Q: What does r²SCAN + T-matrix and Boltzmann transport give for Cd replacing C (Cd(C)) in 4H-SiC (4H polytype, 1×10²⁰ cm⁻³ neutral defects on hexagonal C sites, 2 unpaired electrons each, orientational average) (remark: this method missed its lab check; leaves out scattering by the defect's spin or reorientation)?
A: The lattice thermal conductivity at 200 K is 168 W/(m K), the lattice thermal conductivity at 400 K is 96.4 W/(m K) and the lattice thermal conductivity at 600 K is 72.7 W/(m K).